{"compound": "ordered Mg0.125Zn0.875O", "space_group": "C2/m, monoclinic", "system": "cadmium-on-zinc substitution (site 1 of 4), 1/21 substitution", "method": "r²SCAN", "substitution energy E_sub [eV]": 1.12}
{"compound": "Y2AuZn7", "space_group": "C222, orthorhombic", "system": "indium-on-zinc substitution (site 2 of 5), 1/21 substitution", "method": "r²SCAN+rVV10", "substitution energy E_sub [eV]": -0.06}